Within LAK on r2SCAN geometries, an O atom (bonded to 2 In and 1 Zn; 2.39 Å from the defect) at interstitial H (charge -1; as a hydroxyl; nearest metals Zn at 2.4 Å, In at 2.7 Å, In at 2.8 Å, Zn at 2.9 Å and In at 2.9 Å) in low-density a-InGaZnO4 (ρ = 4.75 g/cm³) (remark: such values missed their lab check; a learned potential made the glass; metals trap two of the electrons, and in HSE06 such forms are almost never as stable as charge +1; includes a lasting rearrangement of the glass) is found to have a quadrupole coupling C_Q of ¹⁷O of 5.44 MHz.